Q: What does PET-MAD-S 1.6 (machine-learned potential) give for FrKAu2Te2 [P-3m1]?
A: The shear modulus (VRH average) is 13.64 GPa, the VRH-averaged elastic modulus E is 35.88 GPa, the C11 is 68.43 GPa, the C12 is 38.01 GPa, the C13 is 15.69 GPa and the C33 is 38.73 GPa.